At the DFT-PBEsol level, ordered Ga<sub>0.5</sub>In<sub>0.5</sub>N in R3m shows an atomic volume of 13.4 Å³ per atom.